Computed values

formula	symmetry	functional	result
Ca3Ga4Ge2	P-62m	r2SCAN	interband contribution to ε2 at 0.5 eV 32; interband contribution to ε2 at 0.75 eV 24; interband contribution to ε2 at 1 eV 25; interband contribution to ε2 at 1.25 eV 28; interband contribution to ε2 at 1.5 eV 37; interband contribution to ε2 at 2 eV 33
Zr2As3Se	#99	r2SCAN	interband contribution to ε2 at 3 eV 17; interband contribution to ε2 at 5 eV 15
CuPtBaSb2	#129	r2SCAN	interband contribution to ε2 at 3 eV 12; interband contribution to ε2 at 5 eV 7.4
B2 InYb	-	r2SCAN	interband contribution to ε2 at 0.5 eV 59; interband contribution to ε2 at 0.75 eV 56; interband contribution to ε2 at 1 eV 23; interband contribution to ε2 at 1.25 eV 21; interband contribution to ε2 at 1.5 eV 15; interband contribution to ε2 at 2 eV 19
D03 WTa3	#225	r2SCAN	interband contribution to ε2 at 0.5 eV 24; interband contribution to ε2 at 0.75 eV 9.1; interband contribution to ε2 at 1 eV 6.0; interband contribution to ε2 at 1.25 eV 5.5; interband contribution to ε2 at 1.5 eV 7.4; interband contribution to ε2 at 2 eV 12
Cr4WTi	#216	r2SCAN	interband contribution to ε2 at 3 eV 25; interband contribution to ε2 at 5 eV 13
Ga2AgTe4	#111	r2SCAN+rVV10	interband contribution to ε2 at 0.5 eV 5.5; interband contribution to ε2 at 0.75 eV 2.8; interband contribution to ε2 at 1 eV 1.9; interband contribution to ε2 at 1.25 eV 2.6; interband contribution to ε2 at 1.5 eV 2.4; interband contribution to ε2 at 2 eV 2.6
ordered MgIn0.75Al0.25	#123	r2SCAN	interband contribution to ε2 at 3 eV 5.9; interband contribution to ε2 at 5 eV 0.88
AgCuSc2	#123	r2SCAN	interband contribution to ε2 at 0.5 eV 79; interband contribution to ε2 at 0.75 eV 21; interband contribution to ε2 at 1 eV 8.2; interband contribution to ε2 at 1.25 eV 7.1; interband contribution to ε2 at 1.5 eV 6.5; interband contribution to ε2 at 2 eV 6.2
Ir3Rh5	#25	r2SCAN	interband contribution to ε2 at 3 eV 16; interband contribution to ε2 at 5 eV 3.9
SnMg2YN	#123	r2SCAN	interband contribution to ε2 at 3 eV 15; interband contribution to ε2 at 5 eV 7.4
Al2Pt8Ta	#12	r2SCAN	interband contribution to ε2 at 0.5 eV 86; interband contribution to ε2 at 0.75 eV 50; interband contribution to ε2 at 1 eV 34; interband contribution to ε2 at 1.25 eV 29; interband contribution to ε2 at 1.5 eV 28; interband contribution to ε2 at 2 eV 26